α-quartz SiO₂(101̄0) surface (space group P3₂21), 11.4 Å thin film by HSE06@PBE -> ionisation energy 8.72 eV; vs expt.: SiO2 (amorphous): ionisation energy = 9.4 eV
TiS₃, sheet by DFT (PBEsol) -> ionisation energy 5.39 eV
wurtzite AlN (space group P63mc), (10-10) surface, 10.8 Å film by DFT (LDA) -> ionisation energy 5.90 eV; vs expt.: AlN (P63mc): ionisation energy = 9.5 eV (air-exposed epitaxial film, unchanged after sputter and anneal, synchrotron ARUPS)
Si2CGe (space group P3m1), (11-20) surface, 7.1 Å film by DFT (LDA) -> ionisation energy 4.90 eV